Simulation summary

formula, case, theory, remark, result
the reaction HCHO* → CH2* + O* on Ru(0001) precovered with 1.3 dmpd per nm², "1.59 nm² cell, dmpd: 2,4-dimethylpentadienyl", rev-vdW-DF2, this method missed its lab check on clean surfaces' barriers, activation barrier from the adsorbed reactant 1.09 eV; reverse activation barrier from the separately adsorbed products 2.10 eV
Zr(CH3)F3* → ZrF3* + CH3* on aluminum-terminated D0₂₃-phase ZrAl3(110), -, optB88-vdW//rev-vdW-DF2, the same calculation in rev-vdW-DF2 missed its lab check, activation barrier from the adsorbed reactant 0.99 eV
SiH3Cl* → SiH2Cl* + H* step on Si-terminated TaSi2(10-12) at a N(CH3)2 precoverage of 3.9 nm⁻², surface cell area 1.53 nm², rev-vdW-DF2, "this method missed its lab check on clean surfaces' barriers; a pose with a barely broken bond is lower; an adsorbed state may be short-lived; the saddle has no imaginary mode on a rigid slab; the layer rearranges into a higher form than its reference, and a lower one may exist", activation barrier from the adsorbed reactant 0.13 eV
the reaction SiCl4* → SiCl3* + Cl* on Si-terminated tetragonal WSi2(112) precovered with 9.6 CO per nm², 1.24 nm² cell, r2SCAN+rVV10//rev-vdW-DF2, "the same calculation in rev-vdW-DF2 missed its lab check on clean surfaces' barriers; the surface itself rearranges; the layer rearranges into a lower form than its reference; the layer has a lower arrangement that the search missed; the barrier may be too high, as the path starts above the reactants' lowest state; counts from the reactant's rearranged layer; the top may be too high, as its layer is in a higher form than the reactant's; the search may have missed a lower arrangement of the layer; may include a further rebuilding of the surface; the layer is metastable; the barrier may be too low, as DFT didn't follow the whole path", activation barrier from the adsorbed reactant 2.00 eV
reaction Rh(acac)(cod)* → Rh(CH3C(O)CHC(CH2)O)(cod)* + H* on Rh(211) precovered with 7.9 O per nm², "1.78 nm² cell, acac: acetylacetonate, cod: 1,5-cyclooctadiene", optB88-vdW//rev-vdW-DF2, the same calculation in rev-vdW-DF2 missed its lab check on clean surfaces' barriers; the surface itself rearranges, activation barrier from the adsorbed reactant 1.47 eV
reaction Ni(tmeda)Cl2* → Ni(tmeda)Cl* + Cl* on Ni/Si-terminated NiSi(111) precovered with 2.6 N(CH3)2 per nm², "1.54 nm² cell, tmeda: tetramethylethylenediamine", rev-vdW-DF2, "this method missed its lab check on clean surfaces' barriers; an adsorbed state may be short-lived; the barrier may be too high, as the path starts above the reactants' lowest state", activation barrier from the adsorbed reactant 0.57 eV
CH3OH* dissociation into CH3* and OH* on Mo(321) with 1.2 preadsorbed C6H6 per nm², surface cell area 1.67 nm², r2SCAN+rVV10//rev-vdW-DF2, the same calculation in rev-vdW-DF2 missed its lab check on clean surfaces' barriers, activation barrier from the adsorbed reactant 0.74 eV; reverse activation barrier from the separately adsorbed products 3.26 eV
bond-breaking step that turns adsorbed CH3CNCH2 into adsorbed CH3CNCH plus hydrogen adatom on Co/Si-terminated CoSi2(110), -, optB88-vdW//rev-vdW-DF2, the same calculation in rev-vdW-DF2 missed its lab check, activation barrier from the adsorbed reactant 1.00 eV
Al(N(CH3)2)Cl2* → Al(N(CH3)2)Cl* + Cl* on the Al/Ru-terminated RuAl(110) surface, -, RPBE//rev-vdW-DF2, -, activation barrier from the adsorbed reactant 0.07 eV; energy of the transition state relative to the gas-phase reactant -1.02 eV
the reaction Ir(C2H4)2(acac)* → Ir(C2H4)(acac)* + C2H4* on Ir(111) precovered with 7.4 O per nm², "1.61 nm² cell, acac: acetylacetonate", r2SCAN+rVV10//rev-vdW-DF2, the same calculation in rev-vdW-DF2 missed its lab check on clean surfaces' barriers, activation barrier from the adsorbed reactant 1.20 eV
CH2CH(ads) → CH2(ads) + CH(ads) on Al/Cu-terminated θ CuAl2(101), -, RPBE//rev-vdW-DF2, "the barrier may be too low, as DFT didn't follow the whole path", activation barrier from the adsorbed reactant 1.46 eV
AlH(acac)* → AlH* + acac* over the Al-terminated NiAl(100) slab, acac: acetylacetonate, RPBE//rev-vdW-DF2, -, activation barrier from the adsorbed reactant 0.73 eV
SiH(CH3)3* fragmentation step giving SiH(CH3)2* + CH3* on an Cu(111) slab, -, r2SCAN+rVV10//rev-vdW-DF2, "the same calculation in rev-vdW-DF2 missed its lab check; a lower path, on which other bonds change too, may exist; only an estimate, as no saddle converged", activation barrier from the adsorbed reactant 0.94 eV; energy of the transition state relative to the gas-phase reactant 0.25 eV
reaction Al(CH3)(Cp)* → Al(CH3)* + (Cp)* on Al-terminated Ni2Al3(10-11), -, rev-vdW-DF2, this method missed its lab check, activation barrier from the adsorbed reactant 0.20 eV
dissociation of adsorbed Si3H8 into SiH3SiH2SiH2* and H* on Ni-terminated δ-Ni2Si(100) (lattice parameters b < a < c) bearing 5.7 Cl atoms per nm², surface cell area 1.05 nm², r2SCAN+rVV10//rev-vdW-DF2, the same calculation in rev-vdW-DF2 missed its lab check on clean surfaces' barriers; an adsorbed state may be short-lived; it may split as it lands, activation barrier from the adsorbed reactant 0.01 eV
reaction Cu(hfac)(vtms)* → Cu(hfac)* + vtms* on Al/Cu-terminated η2-CuAl(001) (axes b < c < a), "hfac: hexafluoroacetylacetonate, vtms: vinyltrimethylsilane, SiC5H12", optB88-vdW//rev-vdW-DF2, "the same calculation in rev-vdW-DF2 missed its lab check; it probably has a faster way to split; only an estimate, as no saddle converged", activation barrier from the adsorbed reactant 0.60 eV; energy of the transition state relative to the gas-phase reactant -3.47 eV